r²SCAN-D4/SMD//B3LYP-D4 gives the Si(OH)₃-OB(OH)₂ + H₂PO₄⁻ reaction in water (Si–O cleavage, borosilicate glass cluster model) (3 added explicit waters, c(etchant) = 1 mol/L, along the associative path) (remark: this method missed its lab check) a ΔG of the reactant complex vs. separated reactants (25 °C) of -8.8 kJ mol⁻¹, an activation free energy from the separated reactants to the first transition state (Si–O bond formation) at 25 °C of 19.7 kJ mol⁻¹, a free energy of the adduct intermediate relative to the isolated reactants at 25 °C of 16.4 kJ mol⁻¹, a Gibbs energy of the Si–O cleavage/H-transfer transition state TS2 at 25 °C relative to the reactants at infinite separation of 41.8 kJ mol⁻¹ and a free energy of the product complex with respect to the isolated reactants at 25 °C of -4.1 kJ mol⁻¹.
DFT (PBEsol) predicts that the band of the antisymmetric Si-C stretch of CH3 bonded to Si (mixed with the rock of CH3 bonded to Si; 2 modes per cell) at the reacting site after the step O-H* + SiMe3(NMe2) → O-SiMe3* + HNMe2 on amorphous InGaZnO4 with 6.9 OH per nm² (1.2 nm² cell) (remark: such values missed their lab check in r2SCAN+rVV10; one small patch, and a learned potential made the glass; the product may have lower forms) has a harmonic vibrational frequency (intensity-weighted average) of 657 1/cm.
r2SCAN meta-GGA predicts that an O atom (bonded to 3 In; 3.04 Å from the defect) at an O vacancy holding one H (charge -1; as H on metal; the missing O was bonded to 1 In and 2 Ga; nearest metals In at 1.5 Å, Ga at 2.1 Å, Ga at 2.1 Å, In at 3.2 Å and Ga at 3.4 Å) in amorphous In-Ga oxide (In:Ga = 2:1) (remark: not checked against measurements; a learned potential made the glass; the structure isn't a minimum in HSE06; it may ionize in a larger cell; metals trap two of the electrons, and in HSE06 such forms are almost never as stable as charge +1; without the cell's charged background, about 0.2 eV higher per unit of positive charge; with the core hole its sign may differ) has an initial-state O 1s core-level binding energy shift relative to the O average in the defect-free film of -0.14 eV and an initial-state O 1s core-level binding energy shift relative to the same atom in the defect-free structure of 0.10 eV.
DD-r²SCAN gives a nearest-neighbor Coᵢ–Zn_{Si} pair in c-Si (μ_tot(q = +1) = 0 μB, μ_tot(q = 0) = 1 μB) (remark: may be a broken-symmetry spin state; the spin is unsure; such values missed their lab check) a vertical emission energy for radiative capture of an electron by the defect in charge state +1 of 0.98 eV and an optical ionization energy (vertical) for hole detrapping from charge +1 of 0.17 eV.
DD-PBE0 on HSE06 geometries gives the Au_{Ga} defect in wurtzite GaN (charge +1, spin 3/2, about C3v symmetry, nucleus: N with 3 Ga at 1.95 to 1.96 Å and 1 Au at 2.12 Å, 2.12 Å from the atom with the most spin, mean of 4 alike) a ¹⁴N isotropic hyperfine coupling constant of 7.75 MHz, a ¹⁴N anisotropic hyperfine constant b (A∥ = a + 2b) of 5.78 MHz, a quadrupolar coupling constant C_Q for nitrogen-14 of 2.79 MHz and a ∫(ρ↑ − ρ↓) dV over the atom's Voronoi cell of 0.445 electrons.
DD-PBE0 on HSE06 geometries predicts that a nearest-neighbor Zr_{Al}–Ti_{Al} pair in wurtzite AlN (space group P6₃mc, hexagonal) (charge +1, spin 1/2, about Cs symmetry, nucleus: Ti with 4 N at 1.94 to 2.07 Å, part of the defect and with the most spin) (remark: transition-metal guests' couplings missed their lab check; much of the isotropic part may be the PAW potential's error; the orbital term is left out, and may be large) has an isotropic HFCC of titanium-47 of 34.7 MHz.
TASK on r²SCAN geometries gives ZnSe (F-43m) with Li replacing 1.56% of the Zn atoms (3.4×10²⁰ cm⁻³) (periodic neutral impurities, r2SCAN lattice of the undoped host, spin-orbit coupling neglected) (remark: not checked against measurements) a hole Fermi energy measured down from the top of the valence band of 0.089 eV and an E_C − E_F of 2.912 eV.
PBEsol ΔSCF on r²SCAN+rVV10 geometries predicts that a surface Ti atom (bonded to 5 N, and to F of the adsorbate; 0.1 Å below the adsorbate-free surface's top heavy atom; one of 2 alike) beside intact adsorbed CF2 on bare (100) face of TiN (surface coverage 0.86 nm⁻²) (remark: its lab check passed, but had no case like this; its calibration, in a metal, may not carry over) has a Ti 2p3/2 BE (vs. E_F, one-point calibration to experiment) of 454.79 eV.
r²SCAN ΔSCF on r²SCAN+rVV10 geometries predicts that a Cl atom (bonded to Hf; one of 2 alike) of intact adsorbed HfCl4 on hydroxylated α-Al2O3(0001), with 5.1 terminal OH and 5.1 bridging OH per nm² (coverage 0.73 per nm²) (remark: not checked against measurements; a bond of the surface opens) has a Cl 2p3/2 XPS chemical shift referenced to the Cl atom bonded to Hf in the free HfCl₄ molecule of -1.56 eV, a Cl 2p3/2 BE shift, initial-state part (reference: Cl bonded to Hf in gas-phase HfCl₄) of -0.74 eV and a Cl 2p3/2 BE shift due to final-state effects, referenced to Cl bound to Hf in HfCl₄ vapor of -0.82 eV.
ωB97M-V/SMD//B3LYP-D4 predicts that the water-phase oxidation of Ge-H in the germanium model cluster Ge(GeH₃)₃-H by H₂O₂ with HF (1 mol dm⁻³ preassociated etchant, 3 further water molecules treated explicitly, oxidation in one elementary step) (remark: this method missed its lab check; B3LYP-D4 and ωB97M-V disagree, so the saddle may be misplaced; probably too high, as this functional overestimates saddles with a long O-O bond; ωB97M-V's barriers for Ge and SiGe are far above those from measured etch rates) has a ΔG‡ at 25 °C (maximum rise in G from the reactants or any prior minimum) of 139.7 kJ mol⁻¹ and a base-10 logarithm of the per-bond Eyring rate in s⁻¹ at 25 °C and a pre-associated etchant concentration of 1 mol L⁻¹ of -11.7.
r2SCAN meta-GGA predicts that a Zn atom (bonded to 4 O; 2.85 Å from the defect) at an O vacancy holding one H (charge +1; as H on metal; the missing O was bonded to 1 In and 3 Zn; nearest metals Zn at 1.7 Å, In at 1.9 Å, Zn at 2.2 Å, Zn at 2.7 Å and In at 3.3 Å) in amorphous indium-zinc oxide (1:2 In:Zn) (remark: such values missed their lab check; a learned potential made the glass) has a ⁶⁷Zn C_Q of -11.4 MHz and an electric field gradient asymmetry parameter of 0.70.
r²SCAN+rVV10 gives the reaction Si-O + HCl → Si-Cl + H-O of one molecule with one Si-O bond in x = 1.75 composition of a-SiOₓ modeled by Si₄₀O₇₀ (reacted configuration for one typical 1.63 Å bond, starting first shell of attacked Si: 4 O, of departing O: 2 Si, starting angle at O 137°) (remark: the glass is a bond-switching model) a leaving-group distance d(Si–O_lg) at the attacked Si of 3.24 Å, a distance of the molecule's chlorine atom from the attacked silicon atom of 2.07 Å, an interatomic distance between the reacting molecule's Cl and the migrating H of 2.29 Å and a leaving O–transferred H separation of 0.97 Å.
optB86b-vdW on r²SCAN geometries gives Be on Al's site in Ru2Al3 (space group I4/mmm) (the lowest of the inequivalent sites) (remark: not checked against measurements) a dissolution energy of Be with elemental bulk Be and Al as reference states of 0.83 eV.
r2SCAN meta-GGA gives Ni at the (11-21)[1-100] symmetric tilt boundary in hexagonal close-packed Ru (occupying Ru lattice sites, 4.77 solutes per nm²) a shortest Ni–Ru interatomic distance of 2.47 Å, a net Bader charge of the Ni solute atom of 0.03 e and a normal expansion relative to the clean grain boundary of -0.09 Å.
HSE06 hybrid DFT gives N on O's site near the interface of SiO2 on the polar faces of Al0.25Ga0.75N (1.1 Å into the amorphous SiO2 from interface 1, the metal face, (0001), of Al0.25Ga0.75N against SiO2, at a site bonded to 1 Al + 1 Si) (remark: one site in one model) a net magnetic moment (spin only) in charge state +2 of 1 μ_B, a d_min of the N atom (bond to O, q = +2) of 1.354 Å, an IAO atomic charge of N for the defect in charge state +2 of -0.30 e and a largest Hirshfeld atomic magnetic moment, on N, in charge state +2 of 0.62 μ_B.
HSE06+D3(BJ)//r²SCAN+rVV10 predicts that a single Pd adatom on α-cristobalite SiO2(101) with 2.4 OSiMe3 and 2.4 OH per nm² (unreacted with the surface) (remark: the same calculation in r2SCAN+rVV10 missed its lab check; may include a change of the surface itself; an atom lies within the surface; rests on an intact structure that is metastable against reacting with the surface) has an adatom binding energy E_b, free-atom reference (positive = bound) of 1.43 eV.
r²SCAN+rVV10 gives interstitial H near the interface of amorphous Al2O3 on SnO(001) (0.0 Å deep on the SnO side of interface 1, q = +1 bonds to 1 O, q = -1 bonds to 1 Sn) (remark: one site in one model; includes a wider rearrangement of the stack; the H stays a proton, with its electrons on the stack's own atoms; its depth differs with its charge; the same calculation in HSE06 missed its lab check) a spacing of the (q/q−1) and (q+1/q) charge transition levels, U_eff = ε(q/q−1) − ε(q+1/q), at q = 0 of -2.08 eV.
HSE06 hybrid DFT predicts that a nearest-neighbor N_{O}–C_{N} pair in sinoite (Si₂N₂O) (charge -1, spin 1/2, about C1 symmetry, nucleus: O with 2 Si at 1.62 to 1.63 Å, 2.81 Å from the atom with the most spin) has a ¹⁷O isotropic hyperfine coupling constant of -6.90 MHz, a ¹⁷O anisotropic HFCC A_aniso (A∥ = A_iso + 2A_aniso) of -3.34 MHz, a ¹⁷O C_Q of -5.07 MHz, an asymmetry parameter η of 0.17, a ∫(ρ↑ − ρ↓) dV over the atom's Voronoi cell of 0.020 electrons and a PAW-sphere s spin population of the atom of 0.001 electrons.
BEEF-vdW on rev-vdW-DF2 geometries gives an ordered monolayer of the alkyne C20H38 (C-H* + R-C≡CH → C-CH=CHR*, R = octadecyl) on diamond(111):H at full coverage (one H per topmost C atom) (Γ = 5.21 molecules nm⁻², 2/cell) (remark: not checked against measurements) a SAM formation energy per molecule vs the unfunctionalized surface and gas-phase precursor (negative if exothermic) of -2.02 eV.
r²SCAN+rVV10 on r²SCAN geometries gives an extra W atom in amorphous TiO2 (charge +6, Fermi level at mid-gap, mean over cells' lowest sites) (remark: not checked against measurements; a learned potential made the glass) a solution energy referenced to bulk W of -6.03 eV and an incorporation energy relative to an isolated W atom of -14.38 eV.
ωB97X-D3(BJ) predicts that the oxidative addition RuH₂(PF₃)₃(g) + NH₃(g) → RuH₃(NH₂)(PF₃)₃(g) (remark: a species has a lower, rearranged form; a species is a high-lying triplet, not what would really form) has a separation in the product of the nitrogen and hydrogen atoms whose bond was cleaved of 2.85 Å, a Mayer bond order between the formerly bonded N and H atoms in the product of 0.00, a length of the newly formed Ru–N bond in the product of 2.84 Å, a MBO of the newly formed Ru–N bond in the product of 0.12, a length of the newly formed Ru–H bond in the product of 1.67 Å and a MBO of the newly formed Ru–H bond in the product of 0.77.
LDA on r²SCAN+rVV10 geometries gives a polar o-phase (Pca21) Hf₀.₅Zr₀.₅O₂ (101) film with 8 layers of metal ions and vacuum on both sides (polarization along c, alternating Hf and Zr planes, 2 O per 37 Å² cell on each surface replaced by 2 F each) (remark: not checked against measurements; includes the effect of the field from its faces' net charge; the bare film is only metastable; it may have no barrier to the lower form; only metastable) a total-energy change per oxygen atom of the bare film replaced by 2 F, with uptake of HF and release of H₂O (exothermic if negative) of -2.649 eV.
HSE06 hybrid DFT predicts that V_O defect in the interface region of a-La₂O₃ on a-HfO₂ (a-La₂O₃ side, 3.5 Å from interface 1, site with 4 La nearest neighbors) (remark: one site in one model; a metastable level; the glass itself may hold the carrier; the defect moves or rebonds away from this site; includes a wider rearrangement of the stack; not converged with the cell's size; a lower structure may be missing; this method missed its lab check) has a (+2/+1) charge transition level above the VBM of amorphous La₂O₃ of 4.31 eV, a separation between the amorphous La₂O₃ conduction-band edge and the +2/+1 trap level, E_C − E_t of 0.41 eV, a (+2/+1) charge transition level above the VBM of amorphous HfO₂ of 5.01 eV and a separation between the amorphous HfO₂ conduction-band edge and the +2/+1 trap level, E_C − E_t of 0.54 eV.
r²SCAN molecular dynamics gives the recoil ejection of CuF from the surface of initially bare Cu(111), then modified (added F: 6.1 per nm²) (kick along the outward normal to the group CuF as a whole with ligands that it shared with its neighbours, which has 9 Cu-Cu and 2 F-Cu bonds to the surface and whose Cu lies 1.44 Å below the highest atom, 0.66 nm² cell at 0 K, one trajectory after a recoil of 5.356 eV) (remark: may be off, as the trajectory didn't conserve energy well) a ΔE_pot at 145.53 fs of 3.92 eV, a ΔE_pot at 181.49 fs of 4.29 eV and a ΔE_pot at 217.45 fs of 4.53 eV.